amorphous Al2O3 (7.2 F nm⁻²), ligand transfer F* + Zn(C2H5)2 → C2H5* + ZnF(C2H5), which hands C2H5 to a top Al atom (originally bonded to 2 O and 2 F), surface area of 1.11 nm² per cell by HSE06-D3(BJ)//r2SCAN+rVV10 (remark: r2SCAN+rVV10 missed its lab check on barriers; a more strongly bound state lies off this path; one patch of a glass that a learned potential made; the surface is metastable, as it has a lower form) → highest overall barrier between any state and a later state, with the desorption step counted 1.41 eV